compound & space group & functional & electronic permittivity in r2SCAN \\
\hline
Ir5Ag3S9 & P-31m & r2SCAN, on the structure from HSE06 & 12.97 \\
GaCuGeSiAs2P2 & P1 & r2SCAN, on the structure from HSE06 & 13.23 \\